DFT results

r2SCAN meta-GGA run on ThAu₂InAl (P4/nmm, No. 129) finished: volume = 21.6 Å³/atom
r2SCAN meta-GGA run on Sc₈ThGe₂S₈ (P2/m, No. 10) finished: volume = 20.3 Å³/atom
r²SCAN+rVV10 run on Sr₃O₂Te (Immm, No. 71) finished: volume = 23.7 Å³/atom
r²SCAN+rVV10 run on Mo₂Re₃O₂N₈H₅ (P3m1, No. 156) finished: volume = 9.1 Å³/atom